DFT results

Crystal	System	Method	Remark	Rh 3d5/2 core-level binding energy relative to EF (calibrated against one experimental peak) [eV]	ΔBE(Rh 3d5/2) vs. the substrate peak [eV]
bare Rh(111) surface	surface Rh atom (bonded to 9 Rh, and to C and W of the adsorbate; level with the adsorbate-free surface's top heavy atom; one of 3 alike) beside the adsorbed product of the step W(CO)5* → W(CO)4* + CO* (earlier: W(CO)6 dissociates at its bond to CO), areal coverage of 1.01 per square nanometer	PBEsol ΔSCF on r2SCAN+rVV10 geometries	its lab check passed, but had no case like this; the product may have lower forms	307.17	-0.05